Calculations on rhombohedral HgZn7Hf8F48 (R-3, No. 148) with PBE0 yield a ΔH_f of -3.38 eV per atom.